Calculated properties

HSE06 predicts that Cr₄Mn₄Mo₄Si₂₃ [No. 5] has a calculated lowest direct bandgap of 0.95 eV and a calculated electronic band gap E_g with SOC included of 0.89 eV. HSE06 gives Hf₉N₃₂Y₂₀ [No. 8] a calculated lowest direct bandgap of 1.32 eV, a D_calc of 7.36 g cm⁻³ and a ΔE vs. competing phases of 39 meV per atom. HSE06 gives SrCaNCl [Imma] a calculated lowest direct bandgap of 2.45 eV. HSE06 predicts that AgF₂LiSe₂Sr₂ [No. 115] has a calculated lowest direct bandgap of 2.80 eV, a calculated electronic band gap E_g with SOC included of 2.71 eV, a D_calc of 5.09 g cm⁻³ and a ΔE vs. competing phases of 19 meV per atom. HSE06 predicts that Be₃MgS₂Se₃Zn [No. 36] has a calculated lowest direct bandgap of 3.69 eV. HSE06 predicts that Ba4Sr4Ca4H5F19 [P-42m] has a calculated lowest direct bandgap of 4.07 eV, a calculated electronic band gap E_g with SOC included of 4.07 eV, a D_calc of 3.95 g cm⁻³ and a ΔE vs. competing phases of 41 meV per atom. HSE06 gives In₃S₂Se [No. 63] a calculated lowest direct bandgap of 1.54 eV and a calculated electronic band gap E_g with SOC included of 1.53 eV. HSE06 gives Ga₃InS₆ [No. 7] a calculated lowest direct bandgap of 2.66 eV and a calculated electronic band gap E_g with SOC included of 2.66 eV.